Computed values

crystal, system, functional, remark, "log10 of the fractional coverage of physisorbed or chemisorbed intact molecules in equilibrium with the gas at 250 °C, not counting reactions"
amorphous SiO₂ with 4.1 OH per 100 Å² of surface, "HfCl4 adsorbed on a full inhibitor layer of CF3COOH (bound by CF3COOH + OH* → C2O2F3* + H2O; 3.4 per nm²), less one molecule per cell,, 1.45 nm² supercell, gas pressure 10 Pa", transition-state theory on HSE06-D3(BJ)//r²SCAN+rVV10, not checked against measurements; one patch of a glass that a learned potential made; the slab has a lower form; with estimated vibrations, -4.9
clean Ru(0001), "tricarbonyl(1,3-cyclohexadiene)ruthenium adsorbed on a full inhibitor layer of acetic acid (bound by AcOH → C2H3O2* + ½ H2; 7.6 per nm²), less one molecule per cell,, 1.57 nm² supercell, gas pressure 10 Pa", transition-state theory on optB88-vdW//r²SCAN+rVV10, not checked against measurements; with estimated vibrations, -9.0